Compound & Space group & Case & Functional & Work function [eV] & experiment \\
\hline
InAuTi$_6$(110) surface & #200 & - & DFT-PBEsol & 3.64 & - \\
Pd$_4$YAs$_2$(111) surface & #136 & - & DFT-r2SCAN & 4.19 & - \\
YB$_4$(221) surface & #127 & - & DFT-r2SCAN & 3.99 & YB4 (phase not stated): work function = 3.45 eV (1890 K, effective work function, approximate, thermionic emission) \\
Be$_3$Mn(111) surface & #123 & - & DFT-r2SCAN & 4.95 & - \\
Ni$_6$FeZr$_2$(130) surface & #12 & - & DFT-r2SCAN & 4.13 & - \\
SnTl$_3$Zr$_{12}$(102) surface & #47 & - & DFT-r2SCAN & 3.68 & - \\
Mo5Mn & P4/mmm & (213) surface & DFT-r2SCAN & 4.01 & - \\
InBa$_3$(11$\bar{2}$1) surface & #176 & - & DFT-r2SCAN & 2.53 & - \\